DFT results

r2SCAN+rVV10 predicts that Pt_Ni× in Pt-Ni-Cu compound Pt₂NiCu₅ (space group Pbam) (32-atom supercell) has a DOS within ~0.4 eV of E_F of 0.637 states/eV per atom.
LDA gives NbMoWPt₂Si₆ (space group Cm) a DOS within ~0.4 eV of E_F of 0.475 states/eV per atom.
r²SCAN gives the Sr-Cu-Sn compound Sr₃CuSn₃ (space group P1̄) a DOS within ~0.4 eV of E_F of 0.314 states/eV per atom.
AM05 predicts that Mg_Ca× in Ca-Mg-Rh compound CaMg₂Rh (space group Pnma) (32-atom supercell) has a DOS within ~0.4 eV of E_F of 0.484 states/eV per atom.
r2SCAN+SOC predicts that V_Pd× (site 3 of 4) in Pt-Pd-Au compound PtPd₉Au₂ (space group P4/mmm) (24-atom supercell) has a DOS within ~0.4 eV of E_F of 1.370 states/eV per atom.
r²SCAN predicts that V_Al× (8-fold site) in Rh-Al compound RhAl₃ (space group P4₂/mnm) (32-atom supercell) has a DOS within ~0.4 eV of E_F of 0.268 states/eV per atom.
HSE gives palladium cadmium phosphide (Pd₅CdP) (space group P4/mmm) a DOS within ~0.4 eV of E_F of 0.261 states/eV per atom.
SCAN+rVV10 gives a neutral H interstitial in Y2SnC (space group R-3m) (28-atom cell) a DOS within ~0.4 eV of E_F of 0.289 states/eV per atom.
GGA-PBEsol predicts that Au_Pt in Ru-Pt compound Ru₄Pt (space group P6₃/mmc) (25% Au doping) has a DOS within ~0.4 eV of E_F of 0.920 states/eV per atom.
HSE gives tantalum niobium nitride (Ta₂NbN₃) (space group P6₃/mmc) a DOS within ~0.4 eV of E_F of 0.200 states/eV per atom.
LDA predicts that ordered Ta₁.₅Nb₀.₅NiSi₂ (space group Cm) has a DOS within ~0.4 eV of E_F of 0.309 states/eV per atom.
r2SCAN+SOC predicts that V_Al× in Ta-Cu-Al compound TaCu₂Al (space group P4mm) (32-atom supercell) has a DOS within ~0.4 eV of E_F of 0.447 states/eV per atom.